Calculated properties

| formula | symmetry | case | functional | remark | result |
|---|---|---|---|---|---|
| RuRhAgAl | F-43m | (110) surface, 8.7 Å film | DFT (r2SCAN) | - | density of states within about 0.2 eV of the Fermi level 1.338 states/eV per atom |
| monoclinic KH2PO3Te | No. 8 | germanium-on-phosphorus substitution, 1 in 4 | DFT (r2SCAN) | - | lattice constant a 6.679 Å; lattice constant b 6.457 Å; lattice constant c 6.563 Å; mean distance from the doped site to its 3 nearest neighbours 1.797 Å; change in volume per atom 2.105 % |
| tetragonal Bi2O2Se | No. 139 | (101) surface, 11.2 Å film | DFT-PBE | - | surface energy 0.4 J/m² |
| intermetallic NbMo | - | (010) thin film, about 9 Å thick ({110} on the underlying cubic axes), with Ta for the outermost Mo | DFT-PBE | - | work function 4.7 eV |
| trigonal TaVN2 (tantalum vanadium nitride) | No. 143 | neutral vanadium vacancy (site 2 of 3), 36-atom cell | DFT (LDA) | - | density of states within about 0.4 eV of the Fermi level 0.294 states/eV per atom |
| orthorhombic Li4GeO4 | No. 63 | antimony-on-germanium substitution, 1 in 4 | PBE+U | - | net spin moment of the cell 1 μB; largest spin moment on one atom 0.261 μB |
| cubic intermetallic AgSn2 | No. 225 | - | PET-OMat-S (machine-learned potential) | - | energy of formation 0.0 eV per atom |
| GeSb2SeTe3 | - | isolated sheet | DFT (LDA) | doubtful | ionization potential 4.6 eV |
| orthorhombic intermetallic AuGa | No. 62 | (100) surface, 12.4 Å film | DFT (r2SCAN) | doubtful: it includes the strain energy of another functional's geometry | surface energy 1.0 J/m² |
| orthorhombic MoFeP (molybdenum iron phosphide) | No. 62 | (100) surface, 5.9 Å film | DFT-PBE | doubtful | mean distance to the nearest neighbour 2.296 Å; distance between the film's outermost nuclei 5.617 Å; shortest distance between two atoms 2.174 Å |
| orthorhombic ordered Ga0.5Al0.5Sb | No. 26 | (010) surface, 7.5 Å film | DFT-PBE | - | ionization potential 4.6 eV |
| marcasite FeTe2 | No. 58 | - | DFT (LDA) | - | density of states within about 0.4 eV of the Fermi level 0.433 states/eV per atom |
| orthorhombic ordered W0.25Mo0.75C | No. 44 | - | DFT (r2SCAN) | - | density of states within about 0.2 eV of the Fermi level 0.178 states/eV per atom |
| orthorhombic Ba2CdAs2 (barium cadmium arsenide) | No. 36 | (100) surface, 6.8 Å film | HSE06@PBE | - | calculated band gap 1.3 eV |
| orthorhombic NaNO2 | No. 44 | (010) surface, 13.5 Å film | HSE06@PBE | - | ionization potential 7.6 eV |
| tetragonal YNi2B2C | No. 139 | (100) surface, 7.1 Å film | DFT-PBE | - | work function 4.1 eV |